Calculated properties

KBiSnS₃ (space group P2₁/m, No. 11) | r2SCAN+rVV10 | dNN(Sn–S): 2.62 Å | dNN(Bi–S): 2.80 Å | dNN(K–S): 3.16 Å
ZrTiPdAu (space group P4mm, No. 99) | r2SCAN | dNN(Ti–Au): 2.73 Å | dNN(Zr–Pd): 2.79 Å